Computed values

| Compound | Symmetry | System | Functional | Result |
|---|---|---|---|---|
| ZrCoNiSi2 | I-4m2 | - | GGA-PBEsol | density ρ 6.619 g/cc; average nearest-neighbor distance 2.365 Å; unit-cell edge length a 3.708 Å; c lattice constant 9.674 Å; mean distance between the zirconium site and the 16 closest atoms 2.958 Å |
| SnTiS2Te2 | #6 | - | PBE+D3(BJ) | density ρ 5.367 g/cc; average nearest-neighbor distance 2.568 Å; unit-cell edge length a 6.229 Å; unit-cell parameter b 3.608 Å; c lattice constant 6.698 Å; conventional unit cell angle β 92.75 ° |
| 4H-GeC | - | started as P63mc (form 1) | LDA | density ρ 6.054 g/cc; average nearest-neighbor distance 1.959 Å; unit-cell edge length a 3.198 Å; c lattice constant 10.49 Å; smallest separation between any germanium atom and another atom 1.959 Å |
| HfWCrC3 | #156 | - | GGA-PBE | density ρ 11.79 g/cc; average nearest-neighbor distance 2.164 Å; unit-cell edge length a 3.145 Å; c lattice constant 7.405 Å; mean distance between the chromium site and the 6 closest atoms 2.128 Å |